First-principles data

Task: estimate the DFT (PBEsol) result for Hf randomly substituted for Rh in Rh in Fm-3m, no. 225 (2.9 defects per 100 lattice sites).
Answer: shortest distance from Hf to the nearest Hf 2.94 Å, shortest distance from Hf to the nearest Rh 2.60 Å and shortest distance from Rh to the nearest Rh 2.59 Å